First-principles data

Task: estimate the DFT-LDA result for a neutral Cs vacancy in CsAgZrF6 in P312 (54-atom cell).
Answer: net spin magnetic moment per cell 1 μ_B and largest atomic spin magnetic moment 0.124 μ_B

Q: What does DFT (PBEsol) give for Se-site P (PSe) in chalcopyrite silver gallium selenide (site fraction 1/16)?
A: The net spin magnetic moment per cell is 0.911 μ_B and the largest atomic spin magnetic moment is 0.164 μ_B.

Q: What does rVV10 give for a neutral Se vacancy (site 3 of 3) in Hf2Zr2S5Se3 in Pm (24-atom cell) (remark: doubtful: the moment doesn't fit the electron count, so bands are partly filled on this k-mesh)?
A: The net spin magnetic moment per cell is 1.451 μ_B and the largest atomic spin magnetic moment is 0.228 μ_B.

Task: estimate the r2SCAN+D3(BJ) result for As-site Ge (GeAs) in As1 Au1 S4 in P$\bar{1}$ (doped with 16.7% germanium) (remark: doubtful).
Answer: net spin magnetic moment per cell 0.252 μ_B and largest atomic spin magnetic moment 0.064 μ_B

Task: estimate the GAM result for O-site N (NO) (site 1 of 4) in Co1 O7 P2 in C2 (site fraction 1/21) (remark: doubtful: the moment doesn't fit the electron count, so bands are partly filled on this k-mesh).
Answer: net spin magnetic moment per cell 10.94 μ_B and largest atomic spin magnetic moment 2.547 μ_B

Q: What does HLE16 give for a neutral Ga vacancy defect (VGa) (site 3 of 3) in As4 Ga3 In5 P4 in Cm (periodic cell with 32 atoms) (remark: doubtful: the moment doesn't fit the electron count, so bands are partly filled on this k-mesh)?
A: The net spin magnetic moment per cell is 1.526 μ_B and the largest atomic spin magnetic moment is 0.425 μ_B.

Task: estimate the r2SCAN meta-GGA result for Si-site Pd (PdSi) in alpha-cristobalite silica (site fraction 1/8).
Answer: net spin magnetic moment per cell 2 μ_B and largest atomic spin magnetic moment 0.720 μ_B

Q: What does HSE06 hybrid DFT give for a neutral Pt vacancy (next to 2 Mn, 8 Pt and 2 Y) in YMnPt6 in P4/mmm (32-atom cell) (remark: doubtful)?
A: The net spin magnetic moment per cell is 20.36 μ_B.

Task: estimate the r2SCAN+rVV10 result for Mn substituting for Li in LiNbO2 in P63/mmc (1 in 8).
Answer: net spin magnetic moment per cell 4.002 μ_B and largest atomic spin magnetic moment 4.210 μ_B

Q: What does r2SCAN meta-GGA give for Co-site Mn (MnCo) in Ba1 Co2 F6 in P$\bar{3}$1m (site fraction 1/6)?
A: The net spin magnetic moment per cell is 20 μ_B and the largest atomic spin magnetic moment is 4.430 μ_B.

Q: What does PBEsol+SOC give for Si-site Mg (MgSi) in CuSiO$_{3}$ (copper metasilicate) in Pmma (site fraction 1/8) (remark: not the ground state)?
A: The net spin magnetic moment per cell is 5.99 μ_B, the largest atomic spin magnetic moment is 0.598 μ_B and the max. abs. orbital moment on a single atom is 0.060 μ_B.

Task: estimate the r2SCAN meta-GGA result for a neutral Ga vacancy in TaNiGa in F-43m (24-atom cell) (remark: doubtful: the moment doesn't fit the electron count, so bands are partly filled on this k-mesh).
Answer: net spin magnetic moment per cell 1.281 μ_B and largest atomic spin magnetic moment 0.151 μ_B

Task: estimate the HLE16 result for Al substituting for Ni (site 1 of 2) in Cs4CdNi3F12 in R-3m (1 in 6).
Answer: net spin magnetic moment per cell 8.99 μ_B and largest atomic spin magnetic moment 1.593 μ_B

Q: What does DFT (PBEsol) give for a neutral native O interstitial (O$_\text{i}$) in Fr1 Li1 O4 W1 in I$\bar{4}$ (periodic cell with 28 atoms) (remark: doubtful: the cell isn't fully relaxed)?
A: The net spin magnetic moment per cell is 1.999 μ_B and the largest atomic spin magnetic moment is 1.384 μ_B.

Task: estimate the SOGGA11 result for F-site O (OF) (site 1 of 3) in Ca1 Cu1 F5 in C2/c (doped with 10% oxygen) (remark: not the ground state; doubtful: the moment doesn't fit the electron count, so bands are partly filled on this k-mesh).
Answer: net spin magnetic moment per cell 3.8 μ_B and largest atomic spin magnetic moment 0.875 μ_B

Task: estimate the DFT (PBEsol) result for Pu-site Ta (TaPu) in O4 Pu1 Sr1 in R$\bar{3}$m (doped with 25% tantalum).
Answer: net spin magnetic moment per cell 5 μ_B and largest atomic spin magnetic moment 1.772 μ_B

Task: estimate the r2SCAN meta-GGA result for Ti-site H (HTi) in tetragonal strontium titanate in I4/mcm (site fraction 1/8) (remark: doubtful: the moment doesn't fit the electron count, so bands are partly filled on this k-mesh).
Answer: net spin magnetic moment per cell 2.639 μ_B and largest atomic spin magnetic moment 0.329 μ_B

Q: What does r2SCAN meta-GGA give for neutral interstitial H (H$_\text{i}$) in Al1 Ba1 O6 Ti2 in Cm (periodic cell with 30 atoms)?
A: The net spin magnetic moment per cell is 2 μ_B and the largest atomic spin magnetic moment is 0.503 μ_B.

Q: What does HSE06 hybrid DFT give for a neutral As vacancy (4-fold site) in NaBe4As3 in R-3m (32-atom cell) (remark: doubtful)?
A: The net spin magnetic moment per cell is 0.500 μ_B and the largest atomic spin magnetic moment is 0.065 μ_B.

Q: What does DFT (PBEsol) give for neutral C on the Cd site (CCd) in C2 Cd1 Co1 O6 in R$\bar{3}$ (periodic cell with 40 atoms)?
A: The net spin magnetic moment per cell is 12 μ_B and the largest atomic spin magnetic moment is 2.536 μ_B.

Task: estimate the DFT (PBEsol) result for the O(N) defect (next to 1 C) in MnC4N6 in P42/mnm, #136 (1 out of 24) (remark: not the ground state; doubtful: the cell isn't fully relaxed).
Answer: net spin magnetic moment per cell 19 μ_B and largest atomic spin magnetic moment 4.183 μ_B

Q: What does r2SCAN+rVV10 give for Fe substituting for Si in B20 CoSi in P213 (1 in 16) (remark: doubtful: the moment doesn't fit the electron count, so bands are partly filled on this k-mesh)?
A: The net spin magnetic moment per cell is 5.556 μ_B and the largest atomic spin magnetic moment is 3.153 μ_B.

Task: estimate the r2SCAN meta-GGA result for a neutral Ta-on-Fe antisite in TiTaFeCo in F-43m (32-atom cell) (remark: doubtful).
Answer: net spin magnetic moment per cell 12.73 μ_B

Q: What does DFT (PBEsol) give for a neutral Zn vacancy defect (VZn) (site 3 of 7) in Cd1 O8 Zn7 in P3m1 (periodic cell with 48 atoms) (remark: doubtful: the moment doesn't fit the electron count, so bands are partly filled on this k-mesh)?
A: The net spin magnetic moment per cell is 1.357 μ_B and the largest atomic spin magnetic moment is 0.284 μ_B.

Task: estimate the r2SCAN+SOC result for Au substituting for Mo in alpha-MoO3 in Pnma (25% Au) (remark: doubtful: the moment doesn't fit the electron count, so bands are partly filled on this k-mesh).
Answer: net spin magnetic moment per cell 1.34 μ_B, largest atomic spin magnetic moment 0.754 μ_B and max. abs. orbital moment on a single atom 0.030 μ_B

Q: What does HSE06 hybrid DFT give for Cu-site Co (CoCu) in Cu1 In1 Pd2 in P4/mmm (site fraction 1/8)?
A: The net spin magnetic moment per cell is 2.264 μ_B and the largest atomic spin magnetic moment is 2.556 μ_B.

Q: What does r2SCAN meta-GGA give for Br-site S (SBr) in rock-salt rubidium bromide (site fraction 1/16)?
A: The net spin magnetic moment per cell is 0.997 μ_B and the largest atomic spin magnetic moment is 0.523 μ_B.

Task: estimate the BLYP result for Ta-site In (InTa) in 6H-Ba$_{4}$Ta$_{2}$O$_{9}$ in P6$_{3}$/m (site fraction 1/4).
Answer: net spin magnetic moment per cell 2 μ_B and largest atomic spin magnetic moment 0.460 μ_B

Q: What does DFT-LDA give for a neutral Te-on-Cl antisite in a sheet of SbTeCl (36-atom cell) (remark: doubtful: the moment doesn't fit the electron count, so bands are partly filled on this k-mesh)?
A: The net spin magnetic moment per cell is 0.871 μ_B and the largest atomic spin magnetic moment is 0.304 μ_B.

Q: What does PBEsol+SOC give for a neutral Mg vacancy (next to 3 S and 1 Se) in Mg2Cd5S5Se2 in Cm (28-atom cell) (remark: doubtful: the moment doesn't fit the electron count, so bands are partly filled on this k-mesh)?
A: The net spin magnetic moment per cell is 1.014 μ_B, the largest atomic spin magnetic moment is 0.270 μ_B and the max. abs. orbital moment on a single atom is 0.002 μ_B.

Q: What does DFT (PBEsol) give for O-site N (NO) (next to 2 Bi and 1 In) in Bi1 In1 O4 in P2/c (site fraction 1/16)?
A: The net spin magnetic moment per cell is 1.074 μ_B and the largest atomic spin magnetic moment is 0.774 μ_B.

Q: What does r2SCAN+rVV10 give for a neutral Fe vacancy in Ba3MgFe2O9 in P-3m1 (30-atom cell)?
A: The net spin magnetic moment per cell is 2 μ_B and the largest atomic spin magnetic moment is 2.349 μ_B.